DFT results

compound & space group & method & remark & result & experiment \\
\hline
Mn3Cr3O8 & C2/m & r2SCAN+U & - & gap slope with pressure 2.4 meV/GPa; calculated gap slope with log volume -0.43 eV; calculated least direct gap slope with log volume -0.53 eV; log moment slope with log volume 0.21; hydrostatic bulk modulus 180 GPa & - \\
rhombohedral RbBrF₆ & R3̄m, no. 166 & DFT (r2SCAN) & - & gap slope with pressure -32.3 meV/GPa; calculated gap slope with log volume 0.59 eV; calculated least direct gap slope with log volume 0.37 eV; hydrostatic bulk modulus 18.3 GPa & - \\
half-Heusler CePdBi & - & r2SCAN+rVV10 & - & gap slope with pressure -34.0 meV/GPa; calculated gap slope with log volume 2.75 eV; calculated least direct gap slope with log volume 2.64 eV; log moment slope with log volume 0.32; hydrostatic bulk modulus 80.8 GPa & - \\
rhombohedral BaV(BO₃)₂ & R3̄, no. 148 & r2SCAN+U & - & gap slope with pressure -4.0 meV/GPa; calculated gap slope with log volume 0.34 eV; calculated least direct gap slope with log volume 0.13 eV; log moment slope with log volume 0.25; hydrostatic bulk modulus 85.4 GPa & - \\
Y(NO3)3 & P21/c & r2SCAN+rVV10 & - & gap slope with pressure 1.0 meV/GPa; calculated gap slope with log volume -0.03 eV; calculated least direct gap slope with log volume -0.03 eV; hydrostatic bulk modulus 25.3 GPa & - \\
tetragonal Ag₃BeF₅ & I4/mcm, no. 140 & DFT (r2SCAN) & - & gap slope with pressure -4.3 meV/GPa; calculated gap slope with log volume 0.31 eV; calculated least direct gap slope with log volume 0.31 eV; hydrostatic bulk modulus 71.7 GPa & - \\
orthorhombic Ba₂Tb₂Mn₄O₁₁ & Ibam, no. 72 & r2SCAN+U & 4f levels left out; 4f moments left out & gap slope with pressure -12.1 meV/GPa; calculated gap slope with log volume 1.68 eV; calculated least direct gap slope with log volume 1.42 eV; log moment slope with log volume 0.25; hydrostatic bulk modulus 138 GPa & - \\
CaNiCoF6 & P42nm & r2SCAN+U & - & gap slope with pressure -13.2 meV/GPa; calculated gap slope with log volume 1.32 eV; calculated least direct gap slope with log volume 1.23 eV; log moment slope with log volume 0.04; hydrostatic bulk modulus 99.9 GPa & - \\
triclinic CaVO₃ & P1̄, no. 2 & r2SCAN+U & - & gap slope with pressure -21.3 meV/GPa; calculated gap slope with log volume 2.85 eV; calculated least direct gap slope with log volume 2.79 eV; log moment slope with log volume 0.32; hydrostatic bulk modulus 134 GPa & - \\
La2PdN2 & I4/mmm & DFT (r2SCAN) & - & gap slope with pressure 8.8 meV/GPa; calculated gap slope with log volume -1.02 eV; calculated least direct gap slope with log volume -1.02 eV; hydrostatic bulk modulus 116 GPa & - \\
orthorhombic AgFeF₄ & Pmna, no. 53 & r2SCAN+U & - & gap slope with pressure -53.1 meV/GPa; calculated gap slope with log volume 3.16 eV; calculated least direct gap slope with log volume 3.05 eV; log moment slope with log volume 0.02; hydrostatic bulk modulus 59.6 GPa & - \\
monoclinic Tl₂SnS₃ & C2/m, no. 12 & r2SCAN+rVV10 & - & gap slope with pressure -130 meV/GPa; calculated gap slope with log volume 3.37 eV; hydrostatic bulk modulus 25.8 GPa & - \\
monoclinic NbI₃ & C2/m, no. 12 & r2SCAN+rVV10 & - & gap slope with pressure -53.6 meV/GPa; calculated gap slope with log volume 0.72 eV; calculated least direct gap slope with log volume 0.72 eV; log moment slope with log volume 0.38; hydrostatic bulk modulus 13.4 GPa & - \\
trigonal BeS & P3̄m1, no. 164 & r2SCAN+rVV10 & - & gap slope with pressure -121 meV/GPa; calculated gap slope with log volume 3.47 eV; calculated least direct gap slope with log volume 0.96 eV; hydrostatic bulk modulus 28.7 GPa & BeS (F-43m): bulk modulus = 105 GPa \\
monoclinic Zn₂MnSe₃ & Cc, no. 9 & DFT (r2SCAN) & - & gap slope with pressure 61.3 meV/GPa; calculated gap slope with log volume -3.72 eV; calculated least direct gap slope with log volume -3.72 eV; log moment slope with log volume 0.13; hydrostatic bulk modulus 60.7 GPa & - \\
PdB2S4O16 & P-1 & r2SCAN+rVV10 & - & gap slope with pressure -3.3 meV/GPa; calculated gap slope with log volume 0.08 eV; calculated least direct gap slope with log volume 0.11 eV; hydrostatic bulk modulus 22.5 GPa & - \\